Calculated properties

- amorphous SiO2 with 4.1×10¹⁴ OH/cm², dicarbonyl(methylcyclopentadienyl)(nitrosyl)molybdenum adsorbed on a full inhibitor layer of bis(dimethylamino)dimethylsilane (bound by SiMe2(NMe2)2 + H* → SiC4H12N* + C2H7N; 2.1 per nm²), less one molecule per cell,, lateral cell area: 1.45 nm²: optB88-vdW//r2SCAN+rVV10 (remark: not checked against measurements; one patch of a glass that a learned potential made; the reference layer relaxed to a lower form; the slab has a lower form) energy of molecular adsorption, with negative values meaning bound -1.01 eV
- product state of O-H* + Ru(C6H6)(chd) → O-Ru(C6H6)(chd·H)* on a-Al2O3 at 7.2 OH nm⁻², reaction Ru(C6H6)(chd·H)* + H2 → Ru(chd·H)(H2)* + C6H6 (with the co-reactant's H-H bond parted), lateral cell area: 1.11 nm²: ωB97M-V//r2SCAN+rVV10 (remark: not checked against measurements; a higher saddle may lie on the way; a lower path may exist; one patch of a glass that a learned potential made; the slab has a lower form) E_a from the adsorbed state 1.09 eV, transition-state energy referenced to the reactants at infinite separation 0.96 eV
- clean (111) surface of copper, reaction [C4H9S]* + Ru(tmm)(CO)3 → [C4H9S]Ru(tmm)(CO)2* + CO (Ru(tmm)(CO)3 = tricarbonyl(trimethylenemethane)ruthenium) at a full inhibitor layer of diethyl sulfide (bound by Et2S → C4H9S* + ½ H2; 2.7 per nm²), in-plane cell area 1.48 nm², pressure of the gas 10 Pa: transition-state theory on rev-vdW-DF2//r2SCAN+rVV10 (remark: not checked against measurements; an unconfirmed saddle; with estimated vibrations) log k (base 10, k in s⁻¹) for the surface reaction from the adsorbed state at 250 °C -2.9, base-10 logarithm of the reactive sticking coefficient, 250 °C -18.5
- clean (110) surface of tungsten, reaction MoCl5 → MoCl4* + Cl* at a full inhibitor layer of octylphosphonic acid (bound by OctPO3H2 → PC8H18O3* + ½ H2; 5.4 per nm²), lateral cell area: 1.48 nm²: optB88-vdW//r2SCAN+rVV10 (remark: not checked against measurements; includes a rearrangement of the surface; the inhibitors move aside, over an unknown barrier) reaction energy from the separated reactants to the adsorbed products -1.45 eV
- β-Si3N4(0001) with 6.0 OH and 6.0 NH per nm², carrying the product of O-H* + Ru(cymene)(chd) → O-Ru(cymene)(chd·H)*, reaction Ru(cymene)(chd·H)* + H2 → RuH(cymene)* + chd·H2, in-plane cell area 1.50 nm², pressure of the gas 10 Pa: transition-state theory on rev-vdW-DF2//r2SCAN+rVV10 (remark: not checked against measurements; a lower path may exist; the saddle may be that of another motion; the slab has a lower form) Arrhenius activation energy E_a with the adsorbed state as initial state, T = 250 °C 0.68 eV, log k (base 10, k in s⁻¹) for the surface reaction from the adsorbed state at 250 °C 6.7, decadic logarithm of the reverse reaction rate constant, k in s⁻¹, at 250 °C 6.3, base-10 logarithm of the reactive sticking coefficient, 250 °C -6.5
- TiN(100) (clean surface), reaction [C6H6N]* + SiH3(NSi2H6) → NSi2H6* + [C6H6N]SiH3* at a full inhibitor layer of aniline (bound by aniline → C6H6N* + ½ H2; 4.5 per nm²), less one molecule per cell,, in-plane cell area 1.78 nm², pressure of the gas 10 Pa: transition-state theory on rev-vdW-DF2//r2SCAN+rVV10 (remark: not checked against measurements; an unconfirmed saddle; with estimated vibrations) log k (base 10, k in s⁻¹) for the surface reaction from the adsorbed state at 250 °C -3.8
- a-HfO2 (6.7 OH/nm²) bearing O-MoOF3* from O-H* + MoOF4 → O-MoOF3* + HF, reaction MoOF3* + H2 → MoHF3(OH)*, in-plane cell area 1.19 nm², pressure of the gas 10 Pa: transition-state theory on r2SCAN+rVV10 (remark: not checked against measurements; one patch of a glass that a learned potential made; the precursor's own reaction is doubtful; the product can fall back, so it assumes a further step that takes 1 s; with estimated vibrations) lg(r_net / s⁻¹) per site, competing pathways excluded, T = 150 °C -19.1, lg(r_net / s⁻¹) per site, competing pathways excluded, T = 250 °C -17.3, lg(r_net / s⁻¹) per site, competing pathways excluded, T = 350 °C -16.2, lg(r_net / s⁻¹) per site, competing pathways excluded, T = 450 °C -15.3
- bare C54-TiSi2(001), reaction MoCl5 → MoCl4* + Cl* at a full inhibitor layer of ethanol (bound by EtOH → C2H5O* + H*; 5.1 per nm²), less one molecule per cell,, 1.57 nm² cell, gas at 10 Pa: transition-state theory on optB88-vdW//r2SCAN+rVV10 (remark: not checked against measurements; from a constrained structure, not a true saddle; the inhibitors move aside, over an unknown barrier; the slab has a lower form; the top may be a constrained point on the way into the layer; with estimated vibrations) Arrhenius activation energy E_a with the adsorbed state as initial state, T = 400 °C 1.47 eV, log k (base 10, k in s⁻¹) for the surface reaction from the adsorbed state at 400 °C 2.5, decadic logarithm of the reverse reaction rate constant, k in s⁻¹, at 400 °C -1.9, base-10 logarithm of the reactive sticking coefficient, 400 °C -0.1
- H-terminated Ru(0001) with one H atom in every fcc hollow, reaction Hf(NMe2)4 → C8H23HfN4* + H* (by C-H scission; Hf(NMe2)4 = tetrakis(dimethylamido)hafnium), lateral cell area: 1.01 nm²: rev-vdW-DF2//r2SCAN+rVV10 (remark: r2SCAN+rVV10 missed its lab check on barriers; from a constrained structure, not a true saddle) E_a from the adsorbed state 1.10 eV, transition-state energy referenced to the reactants at infinite separation 0.18 eV
- Mo(110), with half a layer of O in threefold hollows (2×1), reaction Ru(tmm)(CO)3 → RuC6H6O2* + CO* (Ru(tmm)(CO)3 = tricarbonyl(trimethylenemethane)ruthenium) at a full inhibitor layer of aniline (bound by aniline → C6H6N* + ½ H2; 3.9 per nm²), 1.82 nm² cell: rev-vdW-DF2//r2SCAN+rVV10 (remark: not checked against measurements; a higher saddle may lie on the way; from a constrained structure, not a true saddle; the inhibitors move aside, over an unknown barrier) transition-state energy referenced to the reactants at infinite separation 2.83 eV, E_a from the adsorbed state 3.20 eV, ΔE_TS = E_TS(with inhibitor) − E_TS(without inhibitor), best site on each surface 3.05 eV
- 4H-SiC(0001) slab with every top-layer silicon atom terminated by one hydrogen atom, bis(ethylbenzene)molybdenum adsorbed, lateral cell area: 0.98 nm²: transition-state theory on optB88-vdW//r2SCAN+rVV10 (remark: not checked against measurements; a structure isn't fully relaxed; crowded by its periodic images; on the hexagonally stacked one of this polytype's two terraces) Arrhenius desorption activation energy of the intact molecule at 250 °C 0.92 eV, decadic logarithm of the molecular desorption rate constant in s⁻¹ at 150 °C 6.7, decadic logarithm of the molecular desorption rate constant in s⁻¹ at 250 °C 8.8, decadic logarithm of the molecular desorption rate constant in s⁻¹ at 350 °C 10.2, decadic logarithm of the molecular desorption rate constant in s⁻¹ at 450 °C 11.2
- pristine cubic TaN(100), distorted, MoO2Cl2 adsorbed on a full inhibitor layer of bis(dimethylamino)dimethylsilane (bound by SiMe2(NMe2)2 → SiC4H12N* + C2H6N*; 1.3 per nm²), less one molecule per cell,, in-plane cell area 1.54 nm², pressure of the gas 10 Pa: transition-state theory on r2SCAN+rVV10 (remark: not checked against measurements; its electronic state is in doubt; the ideal slab's distortion is peculiar to this cell; with estimated vibrations) log10 of the equilibrium fractional coverage of the molecular (non-dissociated) precursor state at 400 °C, ignoring its reactions 0.0